Computed values

Calculations on Mn on Ga's site next to Si on Ga's site in wurtzite GaN (P63mc) (charge +1, spin 2, about Cs symmetry, nucleus: Ga with 4 N at 1.94 to 1.95 Å, 3.2 Å from the atom with the most spin, mean of 2 alike) with DD-PBE0 on HSE06 geometries (remark: the isotropic part lacks core polarization) yield a ⁶⁹Ga isotropic hyperfine coupling of 17.1 MHz and a b(⁶⁹Ga) (axial hf term, A∥ = a + 2b) of 1.32 MHz.

With HSE06, we obtain for a molybdenum-for-gallium substitution in beta-gallium sesquioxide (charge 0, spin 3/2, on the Ga site with 6 O at a mean 2.00 Å, about Cs symmetry, nucleus: Ga with 6 O at 1.93 to 2.09 Å, 3.12 Å from the atom with the most spin, mean of 2 alike) (remark: the isotropic part lacks core polarization) a ⁶⁹Ga isotropic hyperfine coupling of 34.2 MHz and a b(⁶⁹Ga) (axial hf term, A∥ = a + 2b) of 0.78 MHz.

Calculations on an interstitial cobalt atom in gallium monoarsenide (charge +1, spin 1, about Td symmetry, nucleus: Ga with 4 As at 2.45 to 2.47 Å, 4.71 Å from the atom with the most spin, mean of 12 alike) with DD-PBE0 on HSE06 geometries (remark: the isotropic part lacks core polarization) yield a ⁶⁹Ga isotropic hyperfine coupling of 11.4 MHz and a b(⁶⁹Ga) (axial hf term, A∥ = a + 2b) of 0.98 MHz.

With r²SCAN on HSE06 geometries, we obtain for an antimony-for-gallium substitution in gallium monophosphide (charge -1, spin 1/2, about C3v symmetry, nucleus: Ga with 4 P at 2.36 Å, 8.34 Å from the atom with the most spin, mean of 3 alike) (remark: the isotropic part lacks core polarization; in a test radical the isotropic part was over 25% off the all-electron value) a ⁶⁹Ga isotropic hyperfine coupling of 42.2 MHz and a b(⁶⁹Ga) (axial hf term, A∥ = a + 2b) of 1.40 MHz.